First-principles data

rev-vdW-DF2//r2SCAN+rVV10 gives the reaction HfCl4 → HfCl3* + Cl* at a full inhibitor layer of pivalic acid (bound by tBuCOOH + OH* → C5H9O2* + H2O; 3.3 per nm²) on non-crystalline HfO2 with 6.7 surface OH groups per square nanometer (1.19 nm² cell) (remark: not checked against measurements; a product has no bond to the surface, and might desorb; a surface atom is drawn up, over an unknown barrier; one patch of a glass that a learned potential made) an E(adsorbed products) − E(separated reactants) of -0.08 eV.